[DFT-r2SCAN] Ca-Sc-Sn compound CaScSn6 [P4/mmm]: elastic modulus c11 = 74.0 GPa, elastic modulus c12 = 48.1 GPa, elastic modulus c13 = 46.5 GPa, elastic modulus c33 = 80.1 GPa, elastic modulus c44 = 30.9 GPa, elastic modulus c66 = 23.3 GPa